Simulation summary

[PBEsol] NbZr₂ [P6/mmm]: volume = 20.3 Å³/atom
[PBEsol] ZrSi2C3 [Imm2]: volume = 12.0 Å³/atom